Computed values

Q: What does LDA give for Cr$_{2}$Sc$_{2}$CSi$_{2}$ (C2/m) (at 12 GPa)?
A: The density of states within about 0.2 eV of the Fermi energy is 0.372 states/eV per atom.

Q: What does PET-OMat-S (machine-learned potential) give for WIn$_{2}$O$_{6}$ (C2/m)?
A: The lowest zone-centre optic mode frequency (negative when imaginary) is 45.32 1/cm.

Task: estimate the r²SCAN result for OsAlO4 (P21/c).
Answer: mass per unit volume 7.876 g/cm^3, ⟨d$_{NN}$⟩ 1.902 Å, lattice constant a 5.331 Å, b-axis lattice constant 4.490 Å, lattice parameter c 5.378 Å and β angle of the conventional unit cell 112.9 °

Task: estimate the MS1 result for HgSnMg$_{2}$Se$_{4}$ (C2/m) (remark: doubtful: it includes the strain energy of another functional's geometry).
Answer: ΔH$_{f}$ -0.70 eV atom⁻¹

Q: What does PBEsol give for Ni$_{5}$Fe$_{3}$ (R$\bar{3}$m) (at 5 GPa)?
A: The net spin moment is 1.31 Bohr magnetons per atom.

Task: estimate the HSE06 result for Sn$_{2}$TaZr$_{3}$ (P$\bar{3}$m1).
Answer: theoretical band gap E$_{g}$ 0.00 eV

Q: What does r²SCAN give for Fe$_{5}$Mn$_{2}$Ti (I4/mmm) (remark: doubtful)?
A: The lattice constant a is 3.578 Å, the lattice parameter c is 16.37 Å, the mass per unit volume is 6.923 g/cm^3, the ⟨d$_{NN}$⟩ is 2.530 Å, the smallest first-neighbour distance of manganese is 2.531 Å and the largest Mn–ligand distance in the first coordination shell is 2.730 Å.

Q: What does rVV10 give for GaBi$_{2}$SbTe$_{6}$ (Pm) (Pm order with 30% unlike pairs)?
A: The volume is 33.9 Å³/atom.

Q: What does PBEsol give for Al$_{12}$Pt$_{3}$Co (P4/mmm)?
A: The density of states within about 0.4 eV of the Fermi energy is 0.405 states/eV per atom.

In the lab, unstrained ScN (rock-salt, Fm-3m) shows a smallest direct gap of 2.1 eV.
Task: estimate the r²SCAN result for rock-salt ScN (Fm-3m) (+0.5% biaxial strain in the (001) plane).
Answer: theoretical min. direct gap 1.304 eV

Task: estimate the GFN1-xTB (tight binding) result for B4P3Bi (I-42m).
Answer: elastic stiffness coefficient c$_{44}$ 133.5 GPa, Poisson's ratio (Voigt–Reuss–Hill average) 0.186, longitudinal sound speed in the polycrystalline material 7.454 km/s, transverse acoustic velocity v$_{T}$ in polycrystalline form 4.628 km/s and Debye characteristic temperature from elastic data 636.8 K

Q: What does WC give for Fe$_{4}$TaHf$_{3}$ (P4/mmm)?
A: The density of states within about 0.2 eV of the Fermi energy is 0.592 states/eV per atom, the spin polarisation in the vicinity of the Fermi level is 58.78 %, the highest spin moment of any atom is 0.665 Bohr magnetons, the E$_{MAE}$ (easy axis > 0) is 0.000 meV/atom, the magnetocrystalline anisotropy constant K (K > 0 for an easy axis) is -0.002 MJ/m³ and the orbital contribution to the magnetic moment of the most magnetic element is 0.016 Bohr magnetons.